DFT results

* Sr2LaTaO6 (I4/m): DFT-HSE06 computed VBM–CBM gap 5.2 eV
* sulvanite Cu3NbSe4 (P-43m): DFT-r2SCAN ΔHf -0.6 eV per atom
* lithium manganese iron oxide Li2Mn3Fe2O10 (Cm, monoclinic): r²SCAN+U calculated density 4.71 g/cc, decomposition energy ΔEd (compound minus competing phases) 93 meV atom⁻¹
* cerium cobalt protactinium oxide CeCoPa2O8 (P4_2/nnm, tetragonal): r²SCAN+U G 69 GPa, Young's modulus of elasticity 184 GPa
* nickel cobalt fluoride NiCoF6 (R-3, rhombohedral): r²SCAN+U calculated density 4.39 g/cc
* lutetium tantalum oxide LuTaO4 (P2_1/c, monoclinic), no spin: DFT-r2SCAN calculated density 10.32 g/cc, cohesive energy (E_coh) 7.41 eV per atom; vs experiment: LuTaO4 (phase not stated): density = 9.75 g/cm³
* cubic K2SiH6 (Fm-3m), compare: mixture: DFT-PBEsol volume V from the PBE functional revised for solids (PBEsol) 12.53 A^3/atom, formation energy calculated with the PBEsol functional -0.215 eV per atom
* Zr2Ni2GaSb (P-4m2): DFT-PBE magnetization M 0.0 μB/atom